Crystal	Symmetry	Functional	Result
RhI3	C2/m	r²SCAN+rVV10	B/G ratio 1.73; longitudinal sound velocity v_L 2.51 km s⁻¹; speed of sound (transverse waves) 1.43 km s⁻¹; Debye velocity 1.59 km s⁻¹; Debye temp. 149 K; κ_ph,min 0.29 W/(m K)
CaNi2RuO6	R3	r²SCAN+U	magnetic moment per atom 0.00 μB per atom
C₇H₄N₂O₂Se	No. 4	r²SCAN+rVV10	ΔH_f 0.08 eV per atom
AsI3	P-31m	r²SCAN shifted to the HSE06 gap with spin–orbit coupling	computed excess of the optical onset over the energy gap 0.09 eV; direct absorption onset at α = 10 μm⁻¹ 2.40 eV; direct contribution to the absorption coefficient at 589 nm 0.00 per μm; ideal PCE at 0.5 μm absorber thickness (direct transitions only) 17.1 %
Na₂Cu₂PoO₆	No. 12	r²SCAN	electron effective mass along b 0.59 m₀; m_e* (10° from [101]) 0.77 m₀; m_e* (11° from [10−1]) 1.1 m₀
Ti₃NbRh₂	No. 123	r²SCAN	computed E_gap 0.00 eV
CaLaNiCu	No. 38	r²SCAN	ΔH_f -0.16 eV per atom
Sc2CuGa3	Fmmm	r²SCAN	color coordinate L* 74; colour parameter a* 3; CIELAB b* (+ yellow, − blue) 3; CIE 1976 a,b chroma 4